DFT results

Crystal	Symmetry	System	Functional	Remark	Result
ZrPd₃Au₂	Cmmm, no. 65	under biaxial strain of +2% in the (001) plane, other dimensions fixed	DFT (r2SCAN)	-	lowest zone-centre optic mode frequency (negative when imaginary) 69.55 1/cm
ZrCuGa₅	P4/mmm, no. 123	-	DFT (PBEsol)	-	lowest zone-centre optic mode frequency (negative when imaginary) 72.88 1/cm; e-ph resistivity at 300 K (I ∥ ab) 30.37 μΩ cm; c-axis ρ_e-ph at 300 K 36.81 μΩ cm; electron-phonon coupling constant λ 0.930; mean free path of electrons at 300 K 3.792 nm
ZrSnS2Se2	Imm2	-	DFT (PBEsol)	-	lowest zone-centre optic mode frequency (negative when imaginary) 27.08 1/cm
Fe2Al3	P-3m1	-	PET-OMat-S (machine-learned potential)	not the ground state	lowest zone-centre optic mode frequency (negative when imaginary) 109.2 1/cm
Mg₂LaNbO₆	I4/m, no. 87	-	MACE-MPA-0 (machine-learned potential)	-	lowest zone-centre optic mode frequency (negative when imaginary) -293.9 1/cm
Al₂PNbO₈	Cmmm, no. 65	-	r2SCAN+D3(BJ)	-	lowest zone-centre optic mode frequency (negative when imaginary) -192.8 1/cm; mean clamped-ion dielectric constant 4.291; orientationally averaged refractive index in the long-wavelength limit 2.071
SrCaNCl	P6₃mc, no. 186	-	DFT (PBEsol)	-	lowest zone-centre optic mode frequency (negative when imaginary) 49.58 1/cm; mean clamped-ion dielectric constant 4.780; orientationally averaged refractive index in the long-wavelength limit 2.186; birefringence Δn (n_e − n_o) -0.102
Ta3Mo4	R-3m	-	PET-OMAD-S (machine-learned potential)	-	lowest zone-centre optic mode frequency (negative when imaginary) 123.5 1/cm
Cd2HgSeTe2	Cm	-	PET-MAD-S 1.6 (machine-learned potential)	-	lowest zone-centre optic mode frequency (negative when imaginary) 22.70 1/cm; direction-averaged lattice contribution to the thermal conductivity at 300 K 1.261 W m-1 K-1; average κ_L at 300 K (isotopically pure) 1.264 W m-1 K-1
Sr₂PdSn₃	Cm, no. 8	-	MACE-MPA-0 (machine-learned potential)	-	lowest zone-centre optic mode frequency (negative when imaginary) 54.06 1/cm
ordered Ge₀.₅Si₂.₅C	Pmm2, no. 25	-	DFT (r2SCAN)	-	lowest zone-centre optic mode frequency (negative when imaginary) 108.4 1/cm
ordered Rb₀.₈K₀.₂H	R-3m, no. 166	-	DFT (LDA)	-	lowest zone-centre optic mode frequency (negative when imaginary) 38.16 1/cm